Ba2MgMoO6 (Fm-3m), N on O's site, in the growth that favours it most by r2SCAN with HSE06 band edges -> E_form (EF at midgap) 2.05 eV
HgGa4As4S (R3m), (0001) surface, ending in half a plane of Hg over As and, on the other side, ending in half a plane of Hg over S by r2SCAN -> averaged surface energy E_surf 0.79 J m⁻², average isotropic surface stress (positive = tensile) 0.5 N/m
Ni3Pd2 (R-3m), (01-12) surface, ending in half a plane of Ni over Ni and Pd by r2SCAN -> isotropic part of the surface stress tensor (positive for tension) 1.8 N/m
InGaZnO4 (P2/m), N-for-O substitution neighboring a W-for-In substitution, an ordered alloy by PBE0 (remark: N_O–W_In(+5) is lower with its parts further apart; the host may rearrange around N_O–W_In(+5); N_O–W_In(+5) may not be converged) -> transition level (5+/2+) above Ev 0.84 eV
PtN2S2 (C2/m), H interstitial by r2SCAN+rVV10 with HSE06 band edges -> unpaired-spin count for q = +1 0.00, unpaired-spin count for q = 0 1, unpaired-spin count for q = -1 0.00
CaGa2S4 (Fddd), S antisite on the Ga site, site 32h at 0.12 0.26 0.75 by r2SCAN with HSE06 band edges -> unpaired-spin count for q = +2 1, unpaired-spin count for q = +1 0.00, unpaired-spin count for q = 0 1, unpaired-spin count for q = -1 0.00, unpaired-spin count for q = -2 1, unpaired-spin count for q = -3 0.00
(110)-oriented ordered AlSb0.125As0.875 surface (F-43m), Al4SbAs3-terminated, with Al4As4 beneath, from the bulk band edges by HSE06 -> electron affinity (EA) 3.95 eV
CuBS2 (I-42d), N-for-S substitution, in the growth that favours it most by r2SCAN with HSE06 band edges (remark: further charges may be stable) -> E_form (EF at midgap) 2.03 eV
(010)-oriented InAl2As3 surface (Cc), InAlAs2-terminated, with As beneath, from the bulk band edges by HSE06 -> E_vac − E_VBM 5.62 eV
V1.25Ga0.75O3 (C2/c), random alloy by r2SCAN+U -> average nearest-neighbor distance d(V–O) 2.03 Å, average nearest-neighbor distance d(Ga–O) 2.01 Å
(011)-oriented LiLa2HO3 surface (Immm), O-terminated, with La beneath, from the bulk band edges by HSE06 -> E_vac − E_VBM 4.81 eV
AlN, Zn-for-Al substitution neighboring a H interstitial by HSE06 -> association energy (EF at the VBM, positive if bound) 0.35 eV, association energy (EF at midgap, positive if bound) 1.29 eV, association energy (EF at the CBM, positive if bound) -0.40 eV, association energy (neutral pair from neutral constituents, positive if bound) 4.46 eV
Cd3ZnTe4 (P-43m), self-trapped electron by r2SCAN+rVV10 (remark: no self-trapped carrier was found) -> EST 0.00 eV
Ca2MnTaO6 (P21/m), (12-1) surface, ending in half a plane of O over half a plane of O and 2 O by r2SCAN+U -> occupied surface-state energy relative to the VBM 0.19 eV, isotropic part of the surface stress tensor (positive for tension) 1.1 N/m
(10-1)-oriented La2SiO5 surface (P2_1/c), O-terminated, with 2 O beneath by r2SCAN -> surface relaxation Δz of the outer O atoms (relative to the slab center, outward positive) -0.06 Å
4H-SiC, C antisite on the Si site neighboring a F interstitial by r2SCAN (remark: the host may rearrange around C_Si–F_i(+1); C_Si–F_i can rearrange into a lower defect) -> association energy (C_Si (q = 0) + F_i (q = +1) -> (C_Si–F_i) (q = +1), positive if bound) 1.27 eV
(001)-oriented MgHg2Cd2Se5 surface (I-4m2), terminated by half a plane of Hg, with Se and Hg beneath, from the bulk band edges by HSE06 -> electron affinity (EA) 4.78 eV
alpha-Mg2V2O7, N-for-O substitution, site 4e at 0.17 0.13 0.96 by HSE06 -> triple donor level (3+/2+) above Ev 0.46 eV, triple donor level (3+/2+) below Ec 4.32 eV, double donor level (2+/+) above Ev 1.82 eV, double donor level (2+/+) below Ec 2.97 eV, donor level (+/0) above Ev 1.93 eV, donor level (+/0) below Ec 2.85 eV
hocartite (Ag2FeSnS4), (001) facet, terminated by half a plane of Ag, with 2 S, pattern: 1 of 2 that end so beneath, from the bulk band edges by r2SCAN -> electron affinity (EA) 4.12 eV
(110)-oriented La4Sb3 surface (I-43d), terminated by half a plane of Sb, with La beneath by r2SCAN+rVV10 -> WF 3.28 eV
(110)-oriented Be2SnSiAs4 surface (I-4), As-terminated, with BeSi beneath and, on the other side, BeSnAs2-terminated, with As beneath by r2SCAN -> averaged surface energy E_surf 0.89 J m⁻², lowest empty surface level below the bottom of the conduction band 0.52 eV, average isotropic surface stress (positive = tensile) 0.6 N/m
TiO2-II (Pbcn), Al on Ti's site by r2SCAN with HSE06 band edges -> luminescence band width at room temperature for capture of an electron by the defect with charge 0 0.66 eV
K2GeF6 (P-3m1), Cl on F's site, in the growth that favours it most by r2SCAN with HSE06 band edges (remark: further charges may be stable) -> formation energy at the VBM for charge state +2 -2.14 eV, formation energy at the VBM for charge state +1 -1.06 eV, formation energy at the VBM for charge state 0 0.81 eV
(110)-oriented ordered GeSe0.75S0.25 surface (Pmn2_1), GeS-terminated, with GeSe beneath, from the bulk band edges by r2SCAN -> electron affinity (EA) 3.81 eV